Computed values

Compound, System, Method, Remark, "log10 of the surface reaction rate constant in s⁻¹, starting from the adsorbed state, at 100 °C", "log10 of the surface reaction rate constant in s⁻¹, starting from the adsorbed state, at 200 °C", "log10 of the surface reaction rate constant in s⁻¹, starting from the adsorbed state, at 300 °C", "log10 of the surface reaction rate constant in s⁻¹, starting from the adsorbed state, at 400 °C"
α-cristobalite SiO2(101) with 4.9 single silanols per nm², "reaction O-Ni(dmamp)* + H2O → O-Ni(OH)* + Hdmamp (co-reactant's ligand exchange; following O-H* + Ni(dmamp)2 → O-Ni(dmamp)* + Hdmamp; the grafted Ni is bonded to one O and one OH of the surface; dmamp = 1-dimethylamino-2-methyl-2-propoxo), 1.63 nm² cell", transition-state theory on r2SCAN+rVV10, this method missed its lab check on barriers; a lower path may exist; a spin crossing wasn't calculated; the products lie above the transition state; the reference surface isn't in its lowest form; the reference surface relaxed to a lower form, 8.5, 9.4, 10.0, 10.4